DFT (r2SCAN) run on amorphous InGaZnO₄ with a low mass density of 5.53 g cm⁻³, Zn atom (bonded to 4 O; 2.53 Å from the defect) at interstitial H (charge -1; as a hydroxyl; nearest metals Ga at 2.4 Å, Ga at 2.5 Å, Zn at 2.5 Å, Zn at 2.7 Å and In at 2.9 Å) (remark: not checked against measurements; a learned potential made the glass; metals trap two of the electrons, and in HSE06 such forms are almost never as stable as charge +1; includes a lasting rearrangement of the glass; without the cell's charged background, about 0.2 eV higher per unit of positive charge; with the core hole its sign may differ) finished: initial-state Zn 1s binding-energy shift (relative to its element's mean in the defect-free film) = -0.29 eV, initial-state Zn 1s binding-energy shift (relative to the same atom without the defect) = 0.34 eV